* parallel bilayer of MoSi2N4 in AbBcBbA AbBcBbA stacking, at -2% biaxial strain, sites lettered from the bottom, anions in capitals: rev-vdW-DF2 (remark: not checked against measurements) stacking energy relative to AbBcBbA BcCaCcB 50.01 meV per unit cell, perpendicular distance between facing atomic planes of neighbouring layers 3.429 Å